At the DD-PBE0 on HSE06 geometries level, a vacancy of Si next to interstitial Li in diamond cubic Si (space group Fd-3m) (charge +1, spin 1, about C3v symmetry, nucleus: Si with 4 Si at 2.35 to 2.36 Å, 3.69 Å from the atom with the most spin, mean of 6 alike) (remark: the isotropic part lacks core polarization) shows a ²⁹Si isotropic hf coupling (A$_{xx}$ + A$_{yy}$ + A$_{zz}$)/3 of -6.81 MHz and an anisotropic part b of the silicon-29 hyperfine interaction (where A∥ = a + 2b) of -2.21 MHz.

According to DD-PBE0 on HSE06 geometries, chlorine at the carbon position adjacent to titanium at the silicon position (Cl$_\text{C}$–Ti$_\text{Si}$) in 4H-silicon carbide (4H polytype, charge 0, spin 1/2, on the quasi-cubic site of C and the quasi-cubic site of Si, about Cs symmetry, nucleus: Si with 3 C at 1.82 to 1.84 Å and 1 Cl at 2.24 Å, 3.84 Å from the atom with the most spin, mean of 2 alike) (remark: the ground state is unsure; the isotropic part lacks core polarization) has a ²⁹Si isotropic hf coupling (A$_{xx}$ + A$_{yy}$ + A$_{zz}$)/3 of -14.0 MHz and an anisotropic part b of the silicon-29 hyperfine interaction (where A∥ = a + 2b) of -1.37 MHz.